Computed values

Calculations on S substituting for Se (next to 1 Cd and 3 Hg) in Cd2Hg3ZnSe6 (P3m1) (1 in 24) with r²SCAN yield a unit-cell edge length a of 4.284 Å, a c-axis length of 21.15 Å, an average distance from the dopant site to its 4 nearest neighbors of 2.571 Å and a per-atom volume change ΔV/V0 of -0.529 %.

Calculations on a Hf6CN2(11-20) slab (P-31m) (8.3 Å thick film) with vdW-DF3-opt2 yield a theoretical bandgap energy of 0.00 eV.

Calculations on an In_Cr^0 center in AuInCr4S8 (F-43m) (supercell of 28 atoms) with r²SCAN-L yield a total spin magnetic moment of the cell of 21 Bohr magnetons and a max. atomic spin moment ms of 2.946 Bohr magnetons.

Calculations on HfCu2In (Fm-3m) with HSE (remark: doubtful: it includes the strain energy of another functional's geometry) yield a heat of formation of -0.21 eV/atom.

With HISS, we obtain for a (110) film of MgZnTe2 (about 11 Å thick, with S for the outermost Te) a theoretical minimum direct band gap of 2.778 eV.

With Stillinger-Weber (force field), we obtain for Hg2Zn2S3Te (P3m1) a c44 of 22.02 GPa, a Hill-averaged Poisson ratio of 0.365, a longitudinal sound velocity vl (polycrystalline) of 4.286 km s⁻¹, a vt (polycrystal) of 1.976 km s⁻¹ and a Debye temperature derived from elastic moduli of 229.2 K.

With HSE, we obtain for a v_Ba^0 center (site 1 of 2) in NaBa3Ta2O9 (P-3m1) (30 atoms per supercell, pure elements as reference) (remark: doubtful: it includes the strain energy of another functional's geometry) a formation enthalpy of 8.26 eV.

With DD-RSH-CAM, we obtain for Ir substituting for Si in Mg2SiO4 (Fd-3m) (1 in 4) a theoretical E_LUMO − E_HOMO of 4.305 eV, a total spin magnetic moment of the cell of 1 Bohr magnetons and a max. atomic spin moment ms of 0.551 Bohr magnetons.

With r²SCAN, we obtain for a MgLa2MnO6(11-20) slab (R-3) (5.5 Å thick film) (remark: doubtful: the result may have an error that comes from the set-up or the analysis) a max. atomic spin moment ms of 2.469 Bohr magnetons.

With GGA-PBEsol, we obtain for V substituting for Cr (site 2 of 2) in Cr2AlC (R3m) (1 in 14) an average DOS within approximately ±0.4 eV of the Fermi level of 0.840 states/eV per atom.

Calculations on Y2ScAlO6 (P21/c) with AM05 yield a theoretical widest band gap in the vicinity of the Fermi level of 4.504 eV and a theoretical E_LUMO − E_HOMO of 4.504 eV.

With PET-OMat-S (machine-learned potential), we obtain for a Va_Ag^0 center in Ag3VSe4 (P-43m) (32 atoms per supercell, pure elements as reference) a formation enthalpy of 0.47 eV.

Calculations on Nb4Cr3 (P6/mmm) with GGA-PBEsol yield a volume per atom of 15.1 Å3/atom.

Calculations on a neutral Sc vacancy in Sc2CoGa (P4/mmm) (32-atom cell) with HSE03 yield an average DOS within approximately ±0.4 eV of the Fermi level of 0.380 states/eV per atom, a spin polarisation in the vicinity of the Fermi level of 27.75 %, a total spin magnetic moment of the cell of 7.839 Bohr magnetons and a max. atomic spin moment ms of 1.740 Bohr magnetons.

With PET-OMAD-S (machine-learned potential), we obtain for a chalcopyrite CuGaTe2(110) slab (6.4 Å thick film) a surface energy σ of 0.33 J/m².

Calculations on MnIn2GeO6 (R3) with r²SCAN yield a unit-cell edge length a of 5.311 Å and a c-axis length of 14.09 Å.